Calculated properties

Within transition-state theory on r2SCAN+rVV10 with PBEsol's prefactor, an isolated Mo adatom on Cu(100) with 25% Cr in the top layer (remark: not checked against measurements; functionals disagree on its spin; the added element's arrangement is assumed) is found to have an adatom hop rate per path along the second-easiest diffusion direction at 25 °C of 35 s⁻¹, an adatom hop rate per path along the second-easiest diffusion direction at 100 °C of 6200 s⁻¹, an adatom hop rate per path along the second-easiest diffusion direction at 250 °C of 2.3e+06 s⁻¹ and an adatom hop rate per path along the second-easiest diffusion direction at 400 °C of 6.1e+07 s⁻¹.